GGA-PBEsol gives the (001) surface of Y<sub>6</sub>Hf<sub>12</sub>Ga<sub>4</sub>N<sub>9</sub> [C2/m, #12] a work function of 3.1 eV.
r2SCAN+rVV10 gives the (10-14) surface of La<sub>2</sub>SbS [R-3m, #166] a work function of 3.0 eV.
r²SCAN gives the (01-12) surface of YTh2N2 [P-3m1] a work function of 2.6 eV.
r²SCAN gives the (11-20) surface of LiScRh4Ga2 [R-3m] a work function of 4.1 eV.
r²SCAN predicts that the (110) surface of TiMnFeCo [F-43m] has a work function of 4.6 eV.
r²SCAN gives the (110) surface of B20 RhSi [P213] a work function of 5.1 eV.
r²SCAN predicts that the (10-14) surface of TiBeB [P6<sub>3</sub>/mmc, #194] has a work function of 4.4 eV.
r²SCAN gives the (01-18) surface of LaScHf<sub>2</sub>N<sub>4</sub> [R-3m, #166] a work function of 1.9 eV.
r²SCAN predicts that the (0001) surface of Co3Ge2S2 [R-3m] has a work function of 5.3 eV.
r²SCAN predicts that the (111) surface of W<sub>2</sub>AlB<sub>2</sub> [Cmmm, #65] has a work function of 4.7 eV.
r2SCAN+rVV10 predicts that a (0001)-oriented surface of YBaO2 [R-3m, #166] has a work function of 2.9 eV.
r2SCAN+rVV10 predicts that the (10-12) surface of PdAuBi [P6<sub>3</sub>/mmc, #194] has a work function of 4.2 eV.
r²SCAN predicts that the (100) surface of FeSi-type PtGa has a work function of 4.6 eV.
GGA-PBEsol gives the (105) surface of Zr<sub>2</sub>N [I4<sub>1</sub>/amd, #141] a work function of 2.9 eV.
r2SCAN+rVV10 gives the (001) surface of VMnP [P4/nmm, #129] a work function of 3.5 eV.
r2SCAN+rVV10 gives the (111) surface of RhIn2Ga [P42/mnm] a work function of 4.3 eV.